We ran GW (G₀W₀@r2SCAN) on Ba2NH in P-3m1 and found that its calculated direct gap Eg,dir is 2.315 eV.
We ran PBEsol+SOC on Ca2SSe in R-3m, no. 166 (+0.75% uniaxial strain along [0001]) and found that its calculated direct gap Eg,dir is 2.786 eV.